Task: estimate the r2SCAN result for Tb11Au4In9 (Cmmm) (remark: 4f moments left out).
Answer: magnetization M 0.00 μ_B/atom

Q: What does G₀W₀@HSE06 give for ordered CdTe0.2S0.8 (I-4m2)?
A: The lowest direct HSE06+G0W0 bandgap is 1.92 eV and the Eg^dir − Eg (HSE06+G0W0) is 0.03 eV.
Experimentally, CdTe0.2S0.8 (alloy, wurtzite, P63mc) has an optical gap of 2.0 eV (film, direct allowed transition, optical transmission).

Task: estimate the derived from r2SCAN and from the RPA on the volume (on r2SCAN's orbitals) result for Sc4P3Te (R-3m).
Answer: RPA-induced shrinkage 1.1 %

Q: What does r2SCAN+DMFT at 600 K with a fixed double counting give for Ti2MnFe3 (P63/mmc)?
A: The proportion of states on the magnetic ions at the poorer edge of the DMFT band gap, defined as 0 if the gap is absent or set by a broad band is 0.00 %.

Q: What does r2SCAN give for a (100) slab of Mn2Co3Si (Cmmm)?
A: The electron work function is 4.53 eV.

Task: estimate the r2SCAN result for Ti2Be3Ga (R-3m).
Answer: site magnetic moment (max.) 0.84 μ_B, volume magnetization μ0M 0.00 T, abs((N_↑ − N_↓)/(N_↑ + N_↓)) at EF 0.00 % and magnetic energy difference ΔE = E_other − EFM (lowest-energy other order) -12 meV per magnetic atom

Task: estimate the diffusion Monte Carlo on cohesion (with LDA's fixed nodes, against r2SCAN+rVV10) result for Al2CS (R-3m).
Answer: diffusion Monte Carlo correction to the cohesive energy -0.13 eV/atom

Q: What does the RPA on a reaction (on r2SCAN's orbitals) give for Li2MgH4 (Pbam)?
A: The RPA H2 release energy is 0.74 eV per molecule.

Q: What does r2SCAN with spin-orbit coupling, self-consistent give for Fe6Ga2B (P-3m1)?
A: The K (self-consistent r2SCAN+SOC) is 0.53 MJ/m³ and the MCA energy per magnetic atom calculated self-consistently with r²SCAN is 0.058 meV.

Q: What does r2SCAN give for ScTi2Co3 (P4/mmm)?
A: The magnetization M is 0.34 μ_B/atom.

Q: What does r2SCAN give for a (100) slab of wurtzite-derived Mg2SbN3?
A: The IP is 5.06 eV.

Task: estimate the r2SCAN+rVV10 result for Ca2LaRuO6 (Pc).
Answer: shear modulus G 64 GPa and Young's modulus E 167 GPa